DFT results

Task: estimate the r2SCAN+rVV10 result for LaAg3(CN)6·3H2O in P63/mcm.
Answer: V_zz at the C nucleus -6.32 ×10²¹ V/m², asymmetry parameter of the electric field gradient at C 0.08, V_zz at the O nucleus -14.9 ×10²¹ V/m², asymmetry parameter of the electric field gradient at O 0.71, absolute value of eQV_zz/h at the oxygen nucleus 9.22 MHz and highest O NQR frequency 2.56 MHz

Task: estimate the r²SCAN result for Hf2TaC2 in C2/c.
Answer: elastic stiffness C46 28.5 GPa

Task: estimate the r2SCAN+SOC result for BaMoO4 in C2/m.
Answer: spin splitting ΔE_VB 0.00 meV, coefficient α of the SOC-induced valence-band spin splitting 0.00 eV Å, CB spin splitting 0.00 meV and conduction-band spin-splitting coefficient α 0.00 eV Å

Q: What does r2SCAN+rVV10 give for ordered CsGa0.5Al0.5Se2 in C2?
A: The ⟨V_Bader⟩(Cs) is 39.6 Å^3, the ⟨V_Bader⟩(Ga) is 14.0 Å^3, the ⟨V_Bader⟩(Al) is 6.0 Å^3 and the ⟨V_Bader⟩(Se) is 41.7 Å^3.

Task: estimate the r2SCAN+rVV10 result for La3YS6 in R-3.
Answer: ΔE(VB1–VB2) 0.00 eV

Q: What does r2SCAN+U give for Ra3Mn2IrO9 in R-3m?
A: The first-neighbor distance r(Ir–O) is 1.95 Å, the first-neighbor distance r(Mn–O) is 1.95 Å and the first-neighbor distance r(Ra–O) is 2.93 Å.

Q: What does r²SCAN give for SrAlSi2 in P-3m1?
A: The σ_abs/V for a small spherical nanoparticle in water at λ = 400–700 nm is 7.3 μm²/μm³ and the σ_abs/V for a small spherical nanoparticle in water at λ = 700–1350 nm is 3.0 μm²/μm³.

Q: What does r²SCAN give for LiBa3Tc2O9 in P-3m1?
A: The ΔH_f is -2.42 eV/atom.

Q: What does r²SCAN give for V2W2Mo3 in C2/m?
A: The g(E_F) is 0.48 per eV per atom.

Task: estimate the r2SCAN+rVV10 result for C20H38N2O8 in P-1.
Answer: elastic stiffness C45 -0.3 GPa, elastic stiffness C46 0.8 GPa and elastic stiffness C56 -0.9 GPa

Task: estimate the r2SCAN+U+rVV10 result for Tl2SnVBr6 in P21/c.
Answer: absolute value of eQV_zz/h at the vanadium nucleus 0.220 MHz and highest V NQR frequency 0.044 MHz

Task: estimate the r²SCAN result for Ti3FeIr2 in P4/mmm (remark: metallic, and in good metals electrons carry most of the heat).
Answer: Pugh ratio (K/G) 2.19, longitudinal sound velocity v_L 5.41 km s⁻¹, shear-wave speed c_s 2.88 km s⁻¹, average acoustic velocity 3.22 km s⁻¹, Debye characteristic temperature 395 K and κ_L,min 1.1 W/m-K

Task: estimate the r²SCAN result for MnCu2Zn6 in C2/m.
Answer: d ln M/d ln V 0.57 and inverse volume compressibility 107 GPa

Q: What does r2SCAN+U give for Tl-2212 (Tl2Ba2CaCu2O8)?
A: The net magnetic moment μ is 0.00 μB/atom.

Q: What does r2SCAN+SOC give for C8H12O4 in P-1?
A: The spin splitting ΔE_VB is 0.00 meV, the coefficient α of the SOC-induced valence-band spin splitting is 0.00 eV Å, the CB spin splitting is 0.00 meV and the conduction-band spin-splitting coefficient α is 0.00 eV Å.

Task: estimate the r²SCAN result for SrZr5N7 in Cmcm.
Answer: σ_abs/V for a small spherical nanoparticle in water at λ = 400–700 nm 3.1 μm²/μm³ and σ_abs/V for a small spherical nanoparticle in water at λ = 700–1350 nm 13 μm²/μm³

Task: estimate the HSE06 result for In3ICl2 in I4/mmm.
Answer: calculated band gap 1.05 eV

Q: What does r2SCAN+U give for K6NpO6 in R-3?
A: The V_zz at the K nucleus is -4.52 ×10²¹ V/m², the asymmetry parameter of the electric field gradient at K is 0.94, the absolute value of eQV_zz/h at the potassium nucleus is 6.59 MHz, the highest K NQR frequency is 3.75 MHz, the V_zz at the O nucleus is 3.08 ×10²¹ V/m² and the asymmetry parameter of the electric field gradient at O is 0.27.

Q: What does r²SCAN give for Ni12AlGe3 in P4/mmm?
A: The plasma energy ħω_p is 1.89 eV, the Fermi velocity v_F (rms) is 1.63 ×10⁵ m/s, the ρ·λ is 27.8 ×10⁻¹⁶ Ω m², the smallest principal plasma frequency is 1.63 eV, the maximum plasma frequency is 2.00 eV and the ρλ along the most favorable axis is 24.4 ×10⁻¹⁶ Ω m².

Task: estimate the r²SCAN result for DyRhBi in P-62m.
Answer: G 43.9 GPa, Young's modulus E 116 GPa, negative ratio of transverse to axial strain 0.32, crystallographic density D_x 11.9 g/cm3, inverse volume compressibility 107 GPa and A^U 0.13

Q: What does r²SCAN give for YMg2Au4In in R-3m?
A: The mean atomic volume is 20.1 Å³/atom.

Task: estimate the r²SCAN result for NbMnRuSn in F-43m.
Answer: σ_abs/V for a small spherical nanoparticle in water at λ = 400–700 nm 9.2 μm²/μm³ and σ_abs/V for a small spherical nanoparticle in water at λ = 700–1350 nm 4.8 μm²/μm³

Q: What does r2SCAN+U give for CsBa2Fe2F11 in I4/mmm?
A: The net magnetic moment μ is 0.00 μB/atom.

Task: estimate the r²SCAN result for Ni5Al3Ge2 in Cmcm.
Answer: CIE L* 73, color coordinate a* 1, CIELAB b* (+ yellow, − blue) 3 and CIELAB chroma C* 3

Q: What does r2SCAN+rVV10 give for C9H21ClF3N3Si in R3c?
A: The band-gap shift per unit pressure is 258 meV/GPa, the calculated ∂E_g/∂(ln V) is -3.51 eV, the calculated direct-gap volume deformation potential a_V is -3.51 eV and the inverse volume compressibility is 13.6 GPa.

Task: estimate the r²SCAN result for Mn2FeNiN in P4/mmm.
Answer: Re ε_r at 633 nm wavelength 7.4 and imaginary dielectric function ε_2(633 nm) 18

Task: estimate the r2SCAN+rVV10 result for TlAcGeS4 in P21/m.
Answer: electron effective mass along [10−1] 0.47 m_0, electron effective mass m_e* along the b direction 0.47 m_0 and effective mass m_n* for electrons 13° away from [101] 1.0 m_0

Q: What does r2SCAN+rVV10 give for Ba2InPbP in P21/m?
A: The CIE L* is 69, the color coordinate a* is 2, the CIELAB b* (+ yellow, − blue) is 3 and the CIELAB chroma C* is 4.

Q: What does r²SCAN give for YTaN2 in R-3m?
A: The Fermi-level DOS projected onto Y 4d orbitals (per eV per Y atom) is 0.23, the Fermi-level DOS projected onto Ta 5d orbitals (per eV per Ta atom) is 0.81 and the Fermi-level DOS projected onto N 2p orbitals (per eV per N atom) is 0.10.

Task: estimate the r²SCAN result for Cu8Al in I4/mmm.
Answer: ⟨V_Bader⟩(Cu) 12.3 Å^3 and ⟨V_Bader⟩(Al) 6.9 Å^3

Q: What does r2SCAN+U give for K3FeOs2O9 in P-3m1?
A: The maximum spin moment within an atomic sphere is 3.94 μB.

Q: What does r²SCAN give for Ni2Zn in P-3m1?
A: The reflectivity at 450 nm is 52 %, the reflectivity at 550 nm is 60 %, the reflectivity at 633 nm is 63 % and the reflectivity at 650 nm is 63 %.